Computed values

We ran r²SCAN molecular dynamics on the recoil ejection of Si from the surface of Si(100)-(2×1), with one F on each dimer atom (kick along the outward normal to the Si atom, which has 4 Si-Si bonds to the surface and lies 2.71 Å below the highest atom, 1.18 nm² cell at 0 K) (remark: not checked against measurements) and found that its estimated residual outward kinetic energy of Si after escape, for a recoil energy of 13.61 eV is 1.15 eV, its estimated residual outward kinetic energy of Si after escape, for a recoil energy of 14.39 eV is 2.63 eV and its estimated residual outward kinetic energy of Si after escape, for a recoil energy of 16.09 eV is 4.58 eV.